Computed values

Within DFT-PBEsol, Ti4WCu3 (space group P4/mmm, tetragonal) is found to have a bulk modulus of 152 GPa.
TaHf2W3 (space group P4/mmm, tetragonal) was studied in DFT-PBEsol, where its bulk modulus equals 206 GPa.
Within EAM (force field), Zr5Ta (space group P-62m) (remark: doubtful: the cell is unstable against strain in DFT) is found to have a bulk modulus of 103 GPa.
V2CO (space group R3m, rhombohedral) was studied in DFT-PBEsol, where its bulk modulus equals 236 GPa.
Within PET-OMat-S (machine-learned potential), Ga2AlPAs2 (space group I-4m2) is found to have a bulk modulus of 66 GPa.
Within DFT-PBEsol, CdNb2O6 (space group C2/m) is found to have a bulk modulus of 112 GPa.
Al5PSb4 (space group I-4) was studied in DFT-PBEsol, where its bulk modulus equals 59 GPa.
GaPOTeSe2 (space group P1) was studied in DFT-PBEsol, where its bulk modulus equals 21 GPa.